{"formula": "MoCr3H4", "sg": "P63/mmc, #194", "xc": "DFT (r2SCAN)", "largest atomic moment [μB]": 2.28, "magnetisation [T]": 0.47, "size of the spin polarisation at Fermi level [%]": 39}
{"formula": "Ti4Mn4Al", "sg": "Pmma, #51", "xc": "DFT (r2SCAN)", "largest atomic moment [μB]": 2.91, "magnetisation [T]": 0.42, "size of the spin polarisation at Fermi level [%]": 44}
{"formula": "FeHfZrS5", "sg": "C2/m, #12", "xc": "r2SCAN+rVV10", "largest atomic moment [μB]": 3.54, "magnetisation [T]": 0.00, "lead of parallel spins over the best other order [meV per magnetic atom]": -10}
{"formula": "Mo3BN5", "sg": "P1", "xc": "DFT (r2SCAN)", "largest atomic moment [μB]": 0.61, "magnetisation [T]": 0.01, "size of the spin polarisation at Fermi level [%]": 16}
{"formula": "ReFe4", "sg": "I4/mmm", "xc": "DFT (r2SCAN)", "largest atomic moment [μB]": 2.79, "magnetisation [T]": 1.88, "size of the spin polarisation at Fermi level [%]": 8, "lead of parallel spins over the best other order [meV per magnetic atom]": 35}
{"formula": "CoMnSe3", "sg": "Pmn21, #31", "xc": "r2SCAN+rVV10", "remark": "the magnetic order is undecided", "largest atomic moment [μB]": 4.24, "magnetisation [T]": 0.11, "size of the spin polarisation at Fermi level [%]": 88, "lead of parallel spins over the best other order [meV per magnetic atom]": -96}
{"formula": "Mg3IrO6", "sg": "P-31c, #163", "xc": "DFT (r2SCAN)", "remark": "the magnetic order is undecided", "largest atomic moment [μB]": 1.10, "magnetisation [T]": 0.00}
{"formula": "Co4Pd6Pt4Be", "sg": "I4/mmm, #139", "xc": "DFT (r2SCAN)", "largest atomic moment [μB]": 2.15, "magnetisation [T]": 0.59, "size of the spin polarisation at Fermi level [%]": 53, "lead of parallel spins over the best other order [meV per magnetic atom]": 6}
{"formula": "Y2NbS5", "sg": "R-3m, #166", "xc": "r2SCAN+rVV10", "remark": "the magnetic order is undecided", "largest atomic moment [μB]": 0.70, "magnetisation [T]": 0.06, "size of the spin polarisation at Fermi level [%]": 100, "lead of parallel spins over the best other order [meV per magnetic atom]": 0.0}
{"formula": "IrSiO4", "sg": "Cmmm, #65", "xc": "DFT (r2SCAN)", "largest atomic moment [μB]": 0.30, "magnetisation [T]": 0.00, "size of the spin polarisation at Fermi level [%]": 0.00, "lead of parallel spins over the best other order [meV per magnetic atom]": -13}
{"formula": "SrLa2MnO6", "sg": "Cmcm, #63", "xc": "r2SCAN+U", "largest atomic moment [μB]": 2.57, "magnetisation [T]": 0.00, "lead of parallel spins over the best other order [meV per magnetic atom]": -44.1}
{"formula": "Mg2Cr5C3", "sg": "P21/m", "xc": "DFT (r2SCAN)", "remark": "the magnetic order is undecided", "largest atomic moment [μB]": 2.62, "magnetisation [T]": 0.00, "size of the spin polarisation at Fermi level [%]": 0.00}